First-principles data

compound  system  theory  remark  quadrupole coupling C_Q of ¹⁷O [MHz]  field-gradient asymmetry η
amorphous indium gallium zinc oxide with an atomic ratio of In:Ga:Zn = 1:1:4  O atom (neighbours Ga at 1.87 Å (which has 4 O), Zn at 2.02 Å (4 O), Zn at 2.08 Å (4 O), Zn at 2.31 Å (4 O); 2.75 Å from the defect) at an O vacancy holding one H (charge +1; as H on metal; the missing O was bonded to 2 Ga and 1 Zn; nearest metals Zn at 1.9 Å, Ga at 1.9 Å, Ga at 1.9 Å, Ga at 3.2 Å and Ga at 3.4 Å)  HSE06 on r2SCAN geometries  such values missed their lab check; a learned potential made the glass  -3.67  0.62
amorphous InGaZnO₄ (a-InGaZnO₄)  O atom (bonded to 2 In and 2 Ga; 3.76 Å from the defect) at interstitial H (charge +1; as a hydroxyl; nearest metals Ga at 2.4 Å, Ga at 2.6 Å, In at 2.7 Å, In at 2.8 Å and In at 2.8 Å)  r2SCAN  such values missed their lab check; a learned potential made the glass  -2.53  0.47